Calculated properties

## amorphous InGaZnO4 (cooled at 270 K/ps), In atom (bonded to 5 O; 3.48 Å from the defect) at interstitial H (charge -1; as H on metal; nearest metals Ga at 1.8 Å, Zn at 1.8 Å, Zn at 2.0 Å, Ga at 2.7 Å and In at 3.5 Å)
r2SCAN results
remark: such values missed their lab check, which had only other elements; a learned potential made the glass; usually not the lowest form at this charge
¹¹⁵In quadrupolar coupling constant C_Q: -190 MHz
asymmetry parameter of the nuclear quadrupole interaction: 0.58